Crystal & Symmetry & Theory & Result \\
\hline
Cs2AuBrF8 & Immm & r²SCAN & mean Bader charge on cesium atoms 0.95 e; mean Bader charge on gold atoms 1.52 e; mean Bader charge on bromine atoms 1.52 e; mean Bader charge on fluorine atoms -0.62 e \\
Fr2KSbI6 & Fm-3m & r2SCAN+rVV10 & mean Bader charge on francium atoms 0.87 e; mean Bader charge on potassium atoms 0.79 e; mean Bader charge on antimony atoms 1.12 e; mean Bader charge on iodine atoms -0.61 e \\
C12H12CuN4O4 & C2/c & r2SCAN+rVV10 & mean Bader charge on copper atoms 1.19 e; mean Bader charge on carbon atoms 0.54 e; mean Bader charge on oxygen atoms -1.24 e; mean Bader charge on nitrogen atoms -1.32 e; mean Bader charge on hydrogen atoms 0.21 e \\
AgSbO(SeO3)2 & Cmcm & r2SCAN+rVV10 & mean Bader charge on silver atoms 0.75 e; mean Bader charge on antimony atoms 3.16 e; mean Bader charge on selenium atoms 2.15 e; mean Bader charge on oxygen atoms -1.17 e \\
SrMg2Pt & Cmcm & r²SCAN & mean Bader charge on strontium atoms 1.28 e; mean Bader charge on magnesium atoms 1.07 e; mean Bader charge on platinum atoms -3.43 e \\
tantalum(IV) selenide & C2/m & r2SCAN+rVV10 & mean Bader charge on tantalum atoms 1.61 e; mean Bader charge on selenium atoms -0.81 e \\
Zr6TiRh5 & Immm & r²SCAN & mean Bader charge on zirconium atoms 1.39 e; mean Bader charge on titanium atoms 0.51 e; mean Bader charge on rhodium atoms -1.78 e \\
Li2PbCdO4 & I-42m & r²SCAN & mean Bader charge on lithium atoms 0.89 e; mean Bader charge on lead atoms 1.93 e; mean Bader charge on cadmium atoms 1.25 e; mean Bader charge on oxygen atoms -1.24 e \\
NbNi9As2 & P4/mmm & r²SCAN & mean Bader charge on niobium atoms 1.29 e; mean Bader charge on nickel atoms -0.09 e; mean Bader charge on arsenic atoms -0.25 e \\
PoF4 & I41/amd & r²SCAN & mean Bader charge on polonium atoms 2.84 e; mean Bader charge on fluorine atoms -0.71 e \\
LaTa2O6 & C2/m & r²SCAN & mean Bader charge on lanthanum atoms 2.27 e; mean Bader charge on tantalum atoms 2.79 e; mean Bader charge on oxygen atoms -1.31 e \\
La2Co2Si & C2/c & r²SCAN & mean Bader charge on lanthanum atoms 1.14 e; mean Bader charge on cobalt atoms -0.86 e; mean Bader charge on silicon atoms -0.56 e \\
Sc4PdAg & F-43m & r²SCAN & mean Bader charge on scandium atoms 1.25 e; mean Bader charge on palladium atoms -2.51 e; mean Bader charge on silver atoms -1.89 e \\
HfMn & Fd-3m & r²SCAN & mean Bader charge on hafnium atoms 0.77 e; mean Bader charge on manganese atoms -0.77 e \\
La8BiSb5 & I-4 & r2SCAN+rVV10 & mean Bader charge on lanthanum atoms 1.31 e; mean Bader charge on bismuth atoms -1.65 e; mean Bader charge on antimony atoms -1.77 e \\
CaNi4P2 & R-3m & r²SCAN & mean Bader charge on calcium atoms 1.40 e; mean Bader charge on nickel atoms 0.02 e; mean Bader charge on phosphorus atoms -0.75 e \\
C16H22Cl2N2O6PdS2 & P-1 & r2SCAN+rVV10 & mean Bader charge on chlorine atoms -0.56 e \\
Sc2Zn16Al & R3m & r²SCAN & mean Bader charge on scandium atoms 1.52 e; mean Bader charge on zinc atoms -0.23 e; mean Bader charge on aluminum atoms 0.57 e \\
C5H7N3O4 & P-1 & r2SCAN+rVV10 & mean Bader charge on carbon atoms 0.61 e; mean Bader charge on hydrogen atoms 0.25 e; mean Bader charge on oxygen atoms -0.87 e; mean Bader charge on nitrogen atoms -0.45 e \\
FrRb2H3 & P-3m1 & r2SCAN+rVV10 & mean Bader charge on francium atoms 0.75 e; mean Bader charge on rubidium atoms 0.78 e; mean Bader charge on hydrogen atoms -0.77 e \\
Y10Ta4O25 & Pm & r²SCAN & mean Bader charge on yttrium atoms 2.26 e; mean Bader charge on tantalum atoms 3.02 e; mean Bader charge on oxygen atoms -1.39 e \\
YZrNi4Ga2 & P-6m2 & r²SCAN & mean Bader charge on yttrium atoms 1.67 e; mean Bader charge on zirconium atoms 1.64 e; mean Bader charge on nickel atoms -0.80 e; mean Bader charge on gallium atoms -0.06 e \\
Pr3Ni6Si2 & Im-3m & r²SCAN & mean Bader charge on praseodymium atoms 1.25 e; mean Bader charge on nickel atoms -0.44 e; mean Bader charge on silicon atoms -0.51 e \\
NbCo2Ir & Cmcm & r²SCAN & mean Bader charge on niobium atoms 1.38 e; mean Bader charge on cobalt atoms -0.11 e; mean Bader charge on iridium atoms -1.16 e \\